Simulation summary

## Lu4S3O4 (space group Amm2)
HSE06 results
remark: doubtful: it includes the strain energy of another functional's geometry
formation energy per atom: -3.0 eV per atom

## cubic copper germanide (space group Pm-3m, #221)
SevenNet-0 (machine-learned potential) results
formation energy per atom: 0.0 eV per atom